Calculated properties

* α-cristobalite SiO2(101) surface with 4.9 single silanol groups per nm², band of the Ru-C stretch of CH bonded to two C and Ru (one mode per cell) at the reacting site before the step O-Ru(C5H5)* + H2O → O-Ru(OH)* + CpH (earlier: RuCp2 binds at O-H and loses Cp as CpH), 1.6 nm² cell: PBEsol d_avg of the bonds involved in the stretching mode 2.075 Å
* amorphous InGaZnO4 surface carrying 6.9 × 10¹⁴ OH/cm², band of the In-O stretch of OH bonded to Al and In (mixed with the bend of OH bonded to Al and In; the lower in wavenumber of 2 such; one mode per cell) at the reacting site before the step O-H* + O-AlMe2* → (O)2AlMe* + CH4 (earlier: AlMe3 monomer binds at O-H and loses Me as CH4), 1.2 nm² cell: PBEsol (remark: one small patch, and a learned potential made the glass) d_avg of the bonds involved in the stretching mode 2.179 Å
* (0001) surface of β-Si3N4 bearing 6.0 NH2 and 6.0 NH per square nanometer, band of the antisymmetric C-H stretch of CH2 bonded to C and Ru (2 modes per cell) at the reacting site after the step Ru(dmbd)(CO)3 → Ru(dmbd)(CO)2* + CO (dmbd = 2,3-dimethylbutadiene), 1.5 nm² cell: rev-vdW-DF2 (remark: the product may have lower forms) d_avg of the bonds involved in the stretching mode 1.095 Å
* hydroxylated monoclinic HfO2(-111) with terminal and bridging OH densities of 2.3 and 2.3 nm⁻² respectively, band of the Hf-O stretch of OH bonded to Ga and Hf (mixed with the Ga-O stretch of OH bonded to Ga and Hf; one mode per cell) at the reacting site after the step O-H* + GaEt3 → O-GaEt2* + C2H6, 1.3 nm² cell: r2SCAN+rVV10 (remark: the product may have lower forms) d_avg of the bonds involved in the stretching mode 2.130 Å, Cartesian interatomic force constant along the bond 7.1 eV/Å²
* Si(111), with one OH on each top Si atom, band of the O-H stretch of OH bonded to Si (3 modes per cell) at the reacting site after the step O-H* + HfCl4 → O-HfCl3* + HCl, 1.2 nm² cell: r2SCAN+rVV10 (remark: an idealized termination; the product may have lower forms) d_avg of the bonds involved in the stretching mode 0.964 Å, Cartesian interatomic force constant along the bond 48.9 eV/Å²